Task: estimate the r2SCAN result for Ba2Cu5F14 (#15).
Answer: elastic tensor component C44 24.2 GPa, elastic tensor component C55 16.8 GPa, elastic tensor component C66 8.6 GPa, elastic tensor component C15 -5.0 GPa, elastic tensor component C25 -4.7 GPa and elastic tensor component C35 3.7 GPa

Task: estimate the r2SCAN result for Ba2Pd4Zn3Sn (#115).
Answer: real permittivity ε′ at 633 nm -8.7 and Im(ε) at 633 nm 13